Sc₄Zr₅ [P6̄m2]; DFT-r2SCAN; modulus of rigidity (G) 50 GPa; elastic modulus 123 GPa
Ba6V4SeS15 [R3m]; DFT-r2SCAN; E_f -1.69 eV per atom
AgTa₃O₈ [Ibam]; DFT-r2SCAN; r2SCAN-BTE κ_l ∥ a at 300 K 3.70 W m-1 K-1; lattice thermal conductivity along the b axis at 300 K (BTE, r2SCAN) 2.64 W m-1 K-1; lattice thermal conductivity along [001] at 300 K obtained by solving the BTE with r2SCAN force constants 2.82 W m-1 K-1; κ-weighted median phonon MFP (r2SCAN, BTE, 300 K) 3.5 nm; lattice contribution to the thermal conductivity at 300 K (directional average, single isotope per element, r2SCAN + BTE) 3.05 W m-1 K-1; four-phonon contribution to the total scattering rate of heat-carrying phonons at 300 K (BTE, r2SCAN) 12.3 %
orthorhombic BeSiN2 [Pna21], temperature: 300; Boltzmann equation in r2SCAN; r2SCAN direction-averaged lattice thermal conductivity κ_L at 300 K 144.5 W m-1 K-1; κ_lat along the lowest-conductivity axis (T = 300 K, BTE, r²SCAN) 140.41 W m-1 K-1; κ_L,max/κ_L,min at 300 K (r2SCAN, BTE) 1.05; r2SCAN BTE mode-averaged phonon linewidth normalized by frequency at 300 K 0.16 %; fractional contribution of intermode tunnelling to κ_ph at T = 300 K from the phonon Boltzmann equation in r2SCAN 0.18 %
chalcopyrite LiGaTe2 [I-42d]; r2SCAN+rVV10; E_f -0.72 eV per atom
Sc₃HfRh₄SbTe₃ [P4̄2m]; r2SCAN+rVV10; total magnetic moment per atom 0.00 μB per atom
Be₃As₂ [P4₂/nmc], temperature: 300, mass of: Be, mass: 24.3; Boltzmann equation in r2SCAN, with Be's mass set to 24.3; κ_l,avg (300 K, BTE, r2SCAN, mass of one element modified) 7.26 W m-1 K-1; largest eigenvalue of κ_lat (r2SCAN, phonon BTE, T = 300 K, one element's mass altered) 8.23 W m-1 K-1; r2SCAN BTE phonon thermal conductivity κ_ph in the direction of poorest heat conduction at 300 K, with one element assigned a different mass 5.32 W m-1 K-1; r2SCAN-BTE phonon thermal conductivity anisotropy factor (highest/lowest direction) at 300 K after changing the atomic mass of one element 1.55; κ_lat (avg., isotopically pure, 300 K, r2SCAN-BTE, mass of one element modified) 7.26 W m-1 K-1; r²SCAN BTE mode-averaged phonon linewidth normalized by frequency at 300 K with mass substitution on one element 1.54 %
In₂BiAs₂ [P6̄m2]; r2SCAN with spin-orbit coupling; mean spin-splitting energy ⟨ΔE⟩ at E_F (r²SCAN) 267 meV
Ba16GeO17 [P21/m]; r2SCAN+rVV10; total magnetic moment per atom 0.00 μB per atom
MgMn(BO₃)₂ [R3̄], temperature: 300; r2SCAN+U; 4-phonon to total scattering rate ratio τ_4ph⁻¹/τ_tot⁻¹ for heat-carrying modes (phonon BTE, r2SCAN+U, 300 K) 3.7 %; MFP above which phonons contribute half of κ_L at 300 K from the Boltzmann transport equation with r²SCAN+U 41.8 nm
Ga₃WMo₃Se₁₁ [P321]; r2SCAN+rVV10; atomic volume 22.6 Å^3/atom
MoNOF₇ [P1]; r2SCAN+rVV10; bulk elastic modulus 22 GPa
LiCuSb [P6̄m2]; DFT-r2SCAN; atomic volume 18.0 Å^3/atom
Sc8ZrN6 [R-3]; DFT-r2SCAN; atomic volume 14.2 Å^3/atom
CsCu₃SeS₂ [P4₂/mmc]; DFT-r2SCAN; calculated bandgap 0.00 eV
NiGeO₃ [C2/c]; Boltzmann equation in the hybrid HSE06 (remark: without scattering by spins); lattice thermal conductivity anisotropy κ_max/κ_min at 300 K (HSE06) 1.9; HSE06 lattice thermal conductivity along the least conductive direction at 300 K 8.27 W m-1 K-1; direction-averaged lattice thermal conductivity κ_lat at 300 K from the HSE06 phonon BTE 11.19 W m-1 K-1
CuPdPt₂O₄ [P2/m]; r2SCAN+U; bulk elastic modulus 185 GPa
HfSe₄ [P2₁/m]; rev-vdW-DF2; total magnetic moment per atom 0.00 μB per atom
RbNaMgBr3Cl [Pmc21]; DFT-r2SCAN; E_f -1.90 eV per atom
SrScS₂ [R3̄m]; DFT-r2SCAN; E_f -2.21 eV per atom
CsCuAl2Te4 [Ama2]; DD-RSH-CAM with spin-orbit coupling; calculated bandgap 2.21 eV
ZnGa₂GeAs₄ [I4̄2m], temperature: 300; Boltzmann equation in r2SCAN; r2SCAN direction-averaged lattice thermal conductivity κ_L at 300 K 25.1 W m-1 K-1; κ_lat along the lowest-conductivity axis (T = 300 K, BTE, r²SCAN) 25.01 W m-1 K-1; κ_L,max/κ_L,min at 300 K (r2SCAN, BTE) 1.01; r2SCAN BTE mode-averaged phonon linewidth normalized by frequency at 300 K 0.58 %; fractional contribution of intermode tunnelling to κ_ph at T = 300 K from the phonon Boltzmann equation in r2SCAN 0.91 %
CaCdTi₂O₆ [Pm]; r2SCANh; calculated bandgap 3.56 eV
Tl₄WO₅ [I4]; r2SCAN+rVV10; total magnetic moment per atom 0.00 μB per atom